Calculated properties

compound  system  theory  remark  result
TiN(111), with a full layer of NH in the places of the next N  reaction Mo(CO)6 → Mo(CO)5* + CO, 0.93 nm² cell  optB88-vdW//r2SCAN+rVV10  r2SCAN+rVV10 missed its lab check on barriers; a lower path may exist  transition-state energy relative to the adsorbed state 1.22 eV; apparent barrier (transition state vs. separated reactants) 0.69 eV
(-111) facet of monoclinic HfO2 bearing 2.3 terminal and 2.3 bridging hydroxyl (OH) groups per square nanometer  reaction O-[C3H9Si]* + Ru(EtCp)2 → O-Ru(EtCp)* + [C3H9Si]EtCp (Ru(EtCp)2 = bis(ethylcyclopentadienyl)ruthenium) at a full inhibitor layer of (dimethylamino)trimethylsilane (bound by SiMe3(NMe2) + H* → SiC3H9* + C2H7N; 3.1 per nm²), 1.31 nm² supercell  rev-vdW-DF2//r2SCAN+rVV10  not checked against measurements; crowded by its periodic images; from a constrained structure, not a true saddle  transition-state energy relative to the adsorbed state 6.02 eV